[r2SCAN meta-GGA] Hg2Mg2Ag3Tl5Na2S14 (C222), V_Tl^{×} defect: change of the net moment by a vacancy = 0.00 μB
[r2SCAN+U] VCaSi2O6 (C2/c), v_Si^{×} defect: change of the net moment by a vacancy = 0.58 μB